DFT results

formula; space group; case; functional; remark; m_e* [m₀]
LaYScAlO6; R3; -0.5% uniaxial strain along [11-20]; DFT (PBEsol); doubtful; 0.99